Calculated properties

Formula  Symmetry  Case  Functional  Remark  Result
cubic scandium trialuminide  No. 221  fluorine atoms inserted at random interstitial positions, 5.8 per 100 lattice sites  r²SCAN on PBEsol geometries  the interstitials may not be on their most stable site  approximate percentage of the projected density of states at EF on Sc atoms 68 %; approximate percentage of the projected density of states at EF on Al atoms 30 %; approximate percentage of the projected density of states at EF on F atoms 1 %
gaseous SiH2(PMe3)  -  name: dihydrido(trimethylphosphine)silicon  binary-encounter-Bethe (BEB) theory on Hartree-Fock orbitals with an ωB97M-V threshold  this method missed its lab check  maximum total electron-impact ionization cross section 16.8 Å²
monoclinic ordered Sc0.125Al0.875N  No. 8  Pt interstitial, an ordered alloy  r²SCAN with HSE06 band edges  a lower state may be missing; not converged with the cell's size  zero-phonon line energy E_ZPL for capture of an electron by the defect with charge +1 3.81 eV; relaxation energy E_rel (electron capture, initial charge +1) 0.83 eV; mean phonon energy of the q → q − 1 electron-capture transition with q = +1 68 meV; classical energy barrier to non-radiative electron capture by the defect in charge state +1 2.68 eV; FWHM at room temperature of the luminescence from electron capture by a centre of charge +1 0.60 eV
4H-SiC  P63mc  B on C's site next to Mg on Si's site, on the quasi-cubic site of C and the quasi-cubic site of Si, net spin 0 μB at charge -1 and 1 μB at charge -2, in a metastable form at charge -1  HSE06  -  charge-state transition level (1-/2-) referenced to the VBM 1.83 eV; charge-state transition level (1-/2-) under the CBM 1.31 eV